{"formula": "PbPaWO6", "sg": "P-31c", "xc": "r2SCAN", "nearest-neighbour W–O distance [Å]": 1.97, "nearest-neighbour Pa–O distance [Å]": 2.19, "nearest-neighbour Pb–O distance [Å]": 2.58}
{"formula": "BaAuTe2", "sg": "I-42d", "xc": "r2SCAN+rVV10", "Bader partial charge averaged over Ba sites [e]": 1.40, "Bader partial charge averaged over Au sites [e]": -0.36, "Bader partial charge averaged over Te sites [e]": -0.52}
{"formula": "Cl12La7Sn", "sg": "R-3", "xc": "r2SCAN+rVV10", "La 5d projected DOS at the Fermi level (states/eV per La atom)": 0.18, "La 4f projected DOS at the Fermi level (states/eV per La atom)": 0.049, "Sn 5s projected DOS at the Fermi level (states/eV per Sn atom)": 0.002, "Sn 5p projected DOS at the Fermi level (states/eV per Sn atom)": 0.052, "Cl 3p projected DOS at the Fermi level (states/eV per Cl atom)": 0.006}
{"formula": "Rh7Sn6Zr4", "sg": "Im-3m", "xc": "r2SCAN", "density of states at the Fermi level with spin-orbit coupling [per eV per atom]": 0.43}
{"formula": "Cr2MnO8Tl", "sg": "C2/m", "xc": "r2SCAN+U", "avg. spin mag. moment per Mn (own + induced) [μ_B]": 4}
{"formula": "Al4Au3La2Ru", "sg": "P-4m2", "xc": "r2SCAN", "remark": "metallic, and in good metals electrons carry most of the heat", "B/G ratio": 2.17, "compressional wave velocity [km s⁻¹]": 4.46, "shear wave velocity [km s⁻¹]": 2.38, "mean sound speed [km s⁻¹]": 2.66, "ΘD [K]": 291, "minimal lattice thermal conductivity (k_min) [W/(m K)]": 0.69}
{"formula": "BiNi2SbSc2", "sg": "Pm", "xc": "r2SCAN", "b-axis electron effective mass [m_0]": 0.73, "effective electron mass along c* [m_0]": 0.74, "electron m* (∥ a) [m_0]": 0.77}
{"formula": "C2GeSTa4", "sg": "P-6m2", "xc": "r2SCAN", "electric field gradient (EFG) Vzz at sulfur nuclei [×10²¹ V/m²]": 3.81, "EFG asymmetry (S)": 0.00, "S quadrupolar coupling magnitude [MHz]": 6.40, "highest ν_NQR(S) [MHz]": 3.20}
{"formula": "GaNi2Zn", "sg": "P4/mmm", "xc": "r2SCAN", "Bader partial charge averaged over Ni sites [e]": -0.28, "Bader partial charge averaged over Zn sites [e]": 0.26, "Bader partial charge averaged over Ga sites [e]": 0.30}
{"formula": "C9H15F6N3O3PRe", "sg": "P2_1", "xc": "r2SCAN+rVV10", "Bader partial charge averaged over F sites [e]": -0.83}
{"formula": "Mg4Ir3Cu", "sg": "I4/mmm", "xc": "r2SCAN", "DOS(EF) [per eV per atom]": 0.42}
{"formula": "Hg3Sr", "sg": "P6_3/mmc", "xc": "r2SCAN", "width of the hyperbolic frequency range [eV]": 0.00, "mean interband ε″ (800–2500 nm)": 28}